| Compound | Space group | Functional | Length of lattice vector a [Å] | b-axis lattice constant [Å] | Lattice parameter c [Å] |
|---|---|---|---|---|---|
| AlV3 | No. 65 | DFT-r2SCAN | 3.069 | 4.237 | 8.428 |